Computed values

crystal, symmetry, case, functional, remark, formation energy [eV], measured
Be, P63/mmc, "neutral B interstitial, 72-atom cell, from the pure elements", MACE-MPA-0 (machine-learned potential), -, 2.7, -
Cu2NF, P-4m2, "neutral Cu vacancy, 32-atom cell, from the pure elements", PBEsol, -, 1.2, -
Ti2OSSe, P-6m2, "point defect V_Ti^{×} (3-fold site), 30-atom cell, μi = μi(pure element)", vdW-DF-C09, doubtful: it includes the strain energy of another functional's geometry, 2.7, -
Fe4ScY, F-43m, "point defect V_Fe^{×}, 24-atom cell, μi = μi(pure element)", MACE-MPA-0 (machine-learned potential), -, 1.8, -
2H-MoSSe, P63mc, "neutral Se vacancy, 24-atom cell, from the pure elements", rev-vdW-DF2, -, 2.8, -
SrI2, Fm-3m, "point defect V_Sr^{×}, Sr-rich limit, 24-atom supercell", r2SCAN, -, 7.3, -
Al4ZnMnTe8, P1, "point defect Li_i^{×}, 28-atom cell, μi = μi(pure element)", LDA, doubtful: it includes the strain energy of another functional's geometry, -0.9, -
B1 HfC, -, "point defect V_Hf^{×}, C-rich limit, 32-atom supercell", PBE, doubtful: it includes the strain energy of another functional's geometry, 7.0, -
In6PAs3Sb2, P3m1, "point defect V_As^{×} (site 1 of 3), 36-atom cell, μi = μi(pure element)", PBE, doubtful, 0.5, -
cubic SrTiO3, Pm-3m, "neutral Sr vacancy, 35-atom cell, from the pure elements", PBEsol, -, 8.8, -
In5AlSb6, Pmm2, "neutral Sb vacancy (site 2 of 4), 24-atom cell, from the pure elements", MACE-MPA-0 (machine-learned potential), -, 2.4, -
VTi3O8, Cmmm, "point defect H_i^{×}, 24-atom cell, μi = μi(pure element)", r2SCAN, doubtful: it includes the strain energy of another functional's geometry, -0.4, -
GeSb2Te4, R-3m, "point defect V_Te^{×} (next to 3 Sb and 3 Te), 28-atom cell, μi = μi(pure element)", PBEsol, -, 0.7, -
AgLaO2, R-3m, "point defect V_O^{×}, 28-atom cell, μi = μi(pure element)", PBE, -, 4.1, -
Si, I41/amd, "point defect H_i^{×}, in-plane strain: +1% biaxial, plane: (001), cell size: 32 atoms, μi = μi(pure element)", AM05, doubtful: it includes the strain energy of another functional's geometry, 1.4, -
K2TaNbO6, Fm-3m, "neutral O vacancy, 30-atom cell, from the pure elements", SevenNet-l3i5 (machine-learned potential), -, 5.3, -
Ba2ScTaO6, P4/mmm, "neutral Sc-on-Ba antisite, 30-atom cell, from the pure elements", SevenNet-l3i5 (machine-learned potential), -, 0.1, -
hexagonal close-packed Ir, -, "point defect V_Ir^{×}, 36-atom cell, μi = μi(pure element)", r2SCAN, doubtful, 1.1, Ir (Fm-3m): vacancy formation energy = 1.97 eV
Ti5Te4, I4/m, "point defect N_i^{×}, Te-rich limit, 27-atom supercell", PBE, -, -3.3, -
HgZnSeTe, R3m, "neutral Hg-on-Se antisite, 28-atom cell, from the pure elements", PET-OMat-S (machine-learned potential), -, 2.0, -
Ga3P2As, Imm2, "point defect Ga_As^{×}, 30-atom cell, μi = μi(pure element)", MACE-MPA-0 (machine-learned potential), -, 1.3, -
SnPb2SiGe4, Amm2, "neutral Pb-on-Si antisite, 32-atom cell, from the pure elements", LDA, doubtful: it includes the strain energy of another functional's geometry, -0.6, -
ordered Sn0.5Ge0.5O2, Cmmm, "point defect V_O^{×} (next to 1 Ge and 2 Sn), 24-atom cell, μi = μi(pure element)", PBEsol, -, 3.9, -
LaCu2Ge2, I4/mmm, "neutral Ge vacancy, 25-atom cell, from the pure elements", r2SCAN, -, 2.3, -